Crystal, Symmetry, System, Theory, Remark, Workfunction [eV]
VCo5, Cmmm, "(100) surface, 8.7 Å film", r2SCAN, doubtful, 4.34
MgPd₂As, "Pnma, orthorhombic", "(0 0 1) surface plane, slab thickness = 11.2 Å", r2SCAN, -, 4.50